{"compound": "orthorhombic ZnMg2SeS2", "space_group": "Cmc21", "method": "the study of doping limits (r²SCAN, against HSE06's band edges)", "n-type doping limit below the CBM [eV]": 0.12, "p-type doping limit relative to the valence band maximum [eV]": 0.16}
{"compound": "monoclinic Ge2TeSe", "space_group": "Pm", "method": "the study of doping limits (r²SCAN+rVV10, against HSE06's band edges)", "n-type doping limit below the CBM [eV]": 0.45, "p-type doping limit relative to the valence band maximum [eV]": -0.75, "lower of the n-type and p-type doping limits [eV]": -0.75}
{"compound": "tetragonal Al2GeTe", "space_group": "I-42d", "method": "the study of doping limits (r²SCAN, against HSE06's band edges)", "n-type doping limit below the CBM [eV]": 0.28, "p-type doping limit relative to the valence band maximum [eV]": 0.21, "lower of the n-type and p-type doping limits [eV]": 0.21}
{"compound": "orthorhombic SnZnAsP", "space_group": "I212121", "method": "the study of doping limits (r²SCAN, against HSE06's band edges)", "n-type doping limit below the CBM [eV]": -0.061, "p-type doping limit relative to the valence band maximum [eV]": -0.10}
{"compound": "trigonal GaSiO3", "space_group": "P-31m", "method": "the study of doping limits (r²SCAN, against HSE06's band edges)", "n-type doping limit below the CBM [eV]": 2.44, "p-type doping limit relative to the valence band maximum [eV]": 1.16}
{"compound": "rhombohedral Y2CS", "space_group": "R-3m", "method": "the study of doping limits (r²SCAN+rVV10, against HSE06's band edges)", "n-type doping limit below the CBM [eV]": -1.37, "p-type doping limit relative to the valence band maximum [eV]": 0.50, "max(n-type doping limit below CBM, p-type doping limit above VBM) [eV]": 0.50}
{"compound": "BaGe7P12", "space_group": "R-3", "method": "the study of doping limits (r²SCAN+rVV10, against HSE06's band edges)", "n-type doping limit below the CBM [eV]": 0.12, "p-type doping limit relative to the valence band maximum [eV]": 0.14}
{"compound": "GaAl4Sb5", "space_group": "Imm2", "method": "the study of doping limits (r²SCAN, against HSE06's band edges)", "n-type doping limit below the CBM [eV]": 0.01, "p-type doping limit relative to the valence band maximum [eV]": -0.56, "lower of the n-type and p-type doping limits [eV]": -0.56}
{"compound": "tetragonal MoIn2O6", "space_group": "P42/mnm", "method": "the study of doping limits (r²SCAN+rVV10, against HSE06's band edges)", "n-type doping limit below the CBM [eV]": -0.54, "p-type doping limit relative to the valence band maximum [eV]": 2.05}
{"compound": "orthorhombic Cd3SeS2", "space_group": "Fdd2", "method": "the study of doping limits (r²SCAN, against HSE06's band edges)", "n-type doping limit below the CBM [eV]": -0.946, "p-type doping limit relative to the valence band maximum [eV]": -0.04}
{"compound": "chalcopyrite MgSiAs2", "space_group": "I-42d", "method": "the study of doping limits (r²SCAN, against HSE06's band edges)", "n-type doping limit below the CBM [eV]": 0.076, "p-type doping limit relative to the valence band maximum [eV]": 0.04}
{"compound": "tetragonal SnAlCuSe4", "space_group": "I-4", "method": "the study of doping limits (r²SCAN, against HSE06's band edges)", "n-type doping limit below the CBM [eV]": 0.52, "p-type doping limit relative to the valence band maximum [eV]": 0.35}
{"compound": "monoclinic CdCu2SiSeS3", "space_group": "Cm", "method": "the study of doping limits (r²SCAN, against HSE06's band edges)", "n-type doping limit below the CBM [eV]": 0.96, "p-type doping limit relative to the valence band maximum [eV]": 0.21, "max(n-type doping limit below CBM, p-type doping limit above VBM) [eV]": 0.96}
{"compound": "tetragonal Ba4OF6", "space_group": "P42/nmc", "method": "the study of doping limits (r²SCAN, against HSE06's band edges)", "n-type doping limit below the CBM [eV]": 0.56}
{"compound": "CaFe2O4-type Y2SrO4", "method": "the study of doping limits (r²SCAN+rVV10, against HSE06's band edges)", "n-type doping limit below the CBM [eV]": 0.16, "p-type doping limit relative to the valence band maximum [eV]": 0.78}
{"compound": "rhombohedral InCdAsS", "space_group": "R3m", "method": "the study of doping limits (r²SCAN, against HSE06's band edges)", "n-type doping limit below the CBM [eV]": -0.697, "p-type doping limit relative to the valence band maximum [eV]": 0.07}
{"compound": "trigonal NaGeSbTe3", "space_group": "P3m1", "method": "the study of doping limits (r²SCAN+rVV10, against HSE06's band edges)", "n-type doping limit below the CBM [eV]": 0.87, "p-type doping limit relative to the valence band maximum [eV]": 0.32}
{"compound": "monoclinic ScNaGe2O6", "space_group": "C2/c", "method": "the study of doping limits (r²SCAN, against HSE06's band edges)", "n-type doping limit below the CBM [eV]": 0.81, "p-type doping limit relative to the valence band maximum [eV]": 1.70}
{"compound": "triclinic SnZnAg2Se2S2", "space_group": "P1", "method": "the study of doping limits (r²SCAN+rVV10, against HSE06's band edges)", "n-type doping limit below the CBM [eV]": 0.229, "p-type doping limit relative to the valence band maximum [eV]": 0.13}
{"compound": "spinel CdY2Se4", "method": "the study of doping limits (r²SCAN, against HSE06's band edges)", "n-type doping limit below the CBM [eV]": -0.80, "p-type doping limit relative to the valence band maximum [eV]": 0.24}
{"compound": "rhombohedral SnGe4Te4Se", "space_group": "R3m", "method": "the study of doping limits (r²SCAN, against HSE06's band edges)", "n-type doping limit below the CBM [eV]": 0.67, "p-type doping limit relative to the valence band maximum [eV]": -0.36}
{"compound": "SrSe2O5", "space_group": "P-1", "method": "the study of doping limits (r²SCAN, against HSE06's band edges)", "n-type doping limit below the CBM [eV]": 1.49, "p-type doping limit relative to the valence band maximum [eV]": 1.06}
{"compound": "BaCu2Te2", "space_group": "Pnma", "method": "the study of doping limits (r²SCAN, against HSE06's band edges)", "n-type doping limit below the CBM [eV]": 1.096, "p-type doping limit relative to the valence band maximum [eV]": -0.56}
{"compound": "monoclinic SnHgCu2Te2S2", "space_group": "C2", "method": "the study of doping limits (r²SCAN+rVV10, against HSE06's band edges)", "n-type doping limit below the CBM [eV]": 0.21, "p-type doping limit relative to the valence band maximum [eV]": -0.02}